First-principles data

We ran r²SCAN shifted to the HSE06 gap on Cs2BeO2 [P21/c] and found that its energy at which direct absorption first reaches 1 per micrometre is 4.64 eV, its computed onset–gap separation (E$_{onset}$ − E$_{gap}$) is 0.50 eV, its energy at which direct absorption first reaches 10 per micrometre is 5.33 eV, its direct-transition absorption coefficient α(589 nm) is 0.00 per μm and its theoretical maximum power conversion efficiency of a 0.5 μm thick solar cell from direct absorption is 0.0 %.
We ran r²SCAN shifted to the HSE06 gap on BaTiO3 [P21/m] and found that its energy at which direct absorption first reaches 1 per micrometre is 5.47 eV, its computed onset–gap separation (E$_{onset}$ − E$_{gap}$) is 0.20 eV, its energy at which direct absorption first reaches 10 per micrometre is 5.68 eV, its direct-transition absorption coefficient α(589 nm) is 0.00 per μm and its theoretical maximum power conversion efficiency of a 0.5 μm thick solar cell from direct absorption is 0.0 %.
We ran r2SCAN on monoclinic Sr$_3$Rh$_4$Zn$_2$ [C2/m] and found that its worst-axis ρ$_{0λ}$ is 62.9 ×10⁻¹⁶ Ω m² and its spin polarization of the current is -6 %.
When monoclinic K$_3$InSe$_3$ [C2/m] is calculated with r²SCAN+rVV10 shifted to the HSE06 gap, the energy at which direct absorption first reaches 1 per micrometre is 3.06 eV, the computed onset–gap separation (E$_{onset}$ − E$_{gap}$) is 0.14 eV, the energy at which direct absorption first reaches 10 per micrometre is 3.70 eV, the direct-transition absorption coefficient α(589 nm) is 0.00 per μm and the theoretical maximum power conversion efficiency of a 0.5 μm thick solar cell from direct absorption is 3.8 %.
We ran r2SCAN on orthorhombic CaNiPt [Imma] and found that its Ni quadrupolar coupling magnitude is 6.25 MHz and its Ni NQR frequency ν$_{NQR}$ (highest line) is 3.31 MHz.
We ran r²SCAN+rVV10 on triclinic C$_{38}$H$_{30}$Ge$_2$O$_2$Pt [P$\bar{1}$] and found that its H–C nearest-neighbor distance is 1.08 angstrom, its C–O nearest-neighbor distance is 1.14 angstrom, its distance between nearest carbon atoms is 1.39 angstrom, its Pt–C nearest-neighbor distance is 1.89 angstrom and its Ge–C nearest-neighbor distance is 1.95 angstrom.
We ran r2SCAN on rhombohedral Ag$_4$Bi$_3$InS$_8$ [R$\bar{3}$m] and found that its silver 4d occupation number per atom is 9.9, its DOS-weighted average of E − E$_F$ over occupied Ag 4d states is -3.44 eV, its bismuth 6s occupation number per atom is 2.0, its DOS-weighted average of E − E$_F$ over occupied Bi 6s states is -10.47 eV, its bismuth 6p occupation number per atom is 2.2 and its indium 5s occupation number per atom is 1.0.
We ran r2SCAN on tetragonal TiVMo$_2$ [P4/mmm] and found that its Ti 3d PDOS at E$_F$ (states/eV/Ti atom) is 1.14, its V 3d PDOS at E$_F$ (states/eV/V atom) is 1.11 and its Mo 4d PDOS at E$_F$ (states/eV/Mo atom) is 1.09.
When orthorhombic Sr$_2$PbGe$_2$ [Cmmm] is calculated with r2SCAN, the worst-axis ρ$_{0λ}$ is 31.1 ×10⁻¹⁶ Ω m².
When triclinic AgBi$_6$O$_4$(AsO$_4$)$_4$ [P$\bar{1}$] is calculated with r2SCAN, the mean atomic volume is 14 Å^3/atom.
When orthorhombic Mg$_2$ZnAs$_2$ [Ibam] is calculated with r²SCAN shifted to the HSE06 gap, the refractive index in the long-wavelength limit is 3.47, the electronic contribution to the dielectric constant is 12.0, the n(589 nm) is 4.08, the Δn(λ → ∞) is 0.120, the Δn(589 nm) is 0.196 and the energy at which direct absorption first reaches 1 per micrometre is 0.76 eV.
When IrPdSb4 [P21/c] is calculated with r2SCAN, the zz component of the Pd electric-field-gradient tensor in its principal axis system is -1.86 ×10²¹ V/m², the Pd quadrupolar asymmetry parameter η$_Q$ is 0.83, the Pd quadrupolar coupling magnitude is 29.7 MHz and the Pd NQR frequency ν$_{NQR}$ (highest line) is 8.08 MHz.
When fergusonite-type NdTaO$_4$ is calculated with r2SCAN, the rigidity modulus is 67.7 GPa, the E is 176 GPa, the Poisson's ratio (μ) is 0.30, the density is 8.11 g cm⁻³, the bulk modulus under hydrostatic loading is 145 GPa and the universal elastic anisotropy index is 0.40.
When tetragonal K$_3$CuO$_2$ [P4$_1$2$_1$2] is calculated with r2SCAN, the computed band-gap energy is 2.0 eV.
When trigonal Mn$_2$GeI$_6$ [P$\bar{3}$1m] is calculated with HSE06, the computed band-gap energy is 3.3 eV.
When orthorhombic Li$_2$AgIBr$_2$ [Cmc2$_1$] is calculated with r²SCAN+rVV10, the c-axis hole effective mass is 1.4 m_e, the effective hole mass parallel to b is 20 m_e and the hole mass along the a-axis is 23 m_e.
We ran r²SCAN+U+rVV10 on rhombohedral RbBiCo$_2$Cl$_8$ [R$\bar{3}$] and found that its electron effective mass m$_n$* (density of states) is 17 m_e, its effective conduction band density of states (300 K) is 1.8e+21 per cm³, its ΔE to next CB (same spin) is 0.19 eV, its effective hole mass is 11 m_e, its effective hole mass for density of states calculations is 13 m_e and its N$_V$ (300 K) is 1.2e+21 per cm³.
We ran r²SCAN+rVV10 on orthorhombic Fr$_3$H$_2$F [Immm] and found that its zz component of the H electric-field-gradient tensor in its principal axis system is -0.008 ×10²¹ V/m², its H quadrupolar asymmetry parameter η$_Q$ is 0.57, its H quadrupolar coupling magnitude is 0.0005 MHz, its H NQR frequency ν$_{NQR}$ (highest line) is 0.0005 MHz, its zz component of the F electric-field-gradient tensor in its principal axis system is 0.42 ×10²¹ V/m² and its F quadrupolar asymmetry parameter η$_Q$ is 0.19.
We ran r2SCAN on rhombohedral Sr$_3$Pb(CO$_3$)$_4$ [R32] and found that its avg. Bader charge (Sr) is 1.70 e, its avg. Bader charge (Pb) is 1.53 e, its avg. Bader charge (C) is 2.36 e and its avg. Bader charge (O) is -1.34 e.
When tetragonal AgMnOSe [P4/nmm] is calculated with r2SCAN, the bulk modulus K is 74 GPa.
We ran r2SCAN on orthorhombic La$_6$AgAl$_5$ [Cmmm] and found that its ratio of absorption cross-section to particle volume for a small sphere suspended in water at wavelengths of 400 to 700 nm is 15 μm²/μm³ and its ratio of absorption cross-section to particle volume for a small sphere suspended in water at wavelengths of 700 to 1350 nm is 3.8 μm²/μm³.
We ran r2SCAN on triclinic CaCu(CO$_3$)$_2$ [P$\bar{1}$] and found that its rigidity modulus is 36.6 GPa, its E is 95.6 GPa, its Poisson's ratio (μ) is 0.31, its density is 3.43 g cm⁻³, its bulk modulus under hydrostatic loading is 71.5 GPa and its universal elastic anisotropy index is 2.4.
We ran r2SCAN on tetragonal Mg$_2$Pd$_6$Ag [P4$_2$/mnm] and found that its reflectivity at 450 nm is 54 %, its reflectivity at 550 nm is 58 %, its reflectivity at 633 nm is 61 % and its reflectivity at 650 nm is 62 %.
When rhombohedral Fe$_4$Co$_8$Ga$_3$Ge [R$\bar{3}$m] is calculated with r²SCAN + spin-orbit coupling, the magneto-crystalline anisotropy energy density K$_{MCA}$ is -0.043 MJ/m³, the anisotropy energy E$_{ani}$ is -0.0041 meV per magnetic atom and the spin part of the magnetisation is 1.36 T.
When KLi2PS4 [I-42m] is calculated with r2SCAN, the formation energy is -1.1 eV per atom.
We ran r²SCAN+rVV10 on orthorhombic La$_2$U$_2$Se$_9$ [Pmma] and found that its La 5d PDOS at E$_F$ (states/eV/La atom) is 0.025, its La 4f PDOS at E$_F$ (states/eV/La atom) is 0.018, its U 6d PDOS at E$_F$ (states/eV/U atom) is 0.043, its U 5f PDOS at E$_F$ (states/eV/U atom) is 0.66 and its Se 4p PDOS at E$_F$ (states/eV/Se atom) is 0.11.
When rhombohedral Hf$_6$Al$_7$ [R$\bar{3}$m] is calculated with r2SCAN, the mean atomic volume is 18 Å^3/atom.
We ran r²SCAN+rVV10 on Ba3Sr2Au4Zn2 [P-3m1] and found that its Im ε$_{inter}$ at ħω = 3 eV is 2.9 and its Im ε$_{inter}$ at ħω = 5 eV is 5.0.
We ran r2SCAN on tetragonal RhCuSn$_4$ [I4$_1$/amd] and found that its colour parameter L* is 85, its CIELAB a* (+ red, − green) is -1, its b* is 5 and its C* (CIELAB color) is 5.
We ran r2SCAN on the 119Sn Mössbauer spectrum of orthorhombic Ca$_2$Ag$_3$Sn [Fmmm] and found that its chemical isomer shift of tin relative to SnO$_2$ or CaSnO$_3$ is 1.99 mm/s, its ΔE$_Q$(Sn) is -1.15 mm/s, its zz component of the Sn electric-field-gradient tensor in its principal axis system is 13.8 ×10²¹ V/m² and its Sn quadrupolar asymmetry parameter η$_Q$ is 0.05.
We ran r2SCAN on monoclinic Li$_4$PtGaO$_6$ [C2] and found that its elastic tensor component C$_{11}$ is 246 GPa, its elastic tensor component C$_{12}$ is 84.6 GPa, its elastic tensor component C$_{13}$ is 47.5 GPa, its elastic tensor component C$_{22}$ is 250 GPa, its elastic tensor component C$_{23}$ is 49.1 GPa and its elastic tensor component C$_{33}$ is 189 GPa.
We ran r2SCAN on rhombohedral Pd$_3$In$_2$S$_2$ [R$\bar{3}$m] and found that its mean atomic volume is 19 Å^3/atom.